HSE06 predicts that a Si dangling bond (backed by three O) with added O near the interface of SiO2 on the polar faces of 4H-SiC (depth 4.6 Å from interface 1 into amorphous SiO2, 4H-SiC Si face (0001)) (remark: one site in one model; shallow levels aren't counted; a lower structure may be missing; the passivant also bonds to other atoms) has a q(EF = E_VBM), 4H-SiC of 0.00 e and a stable charge state at the CBM of 4H-SiC of -1 e.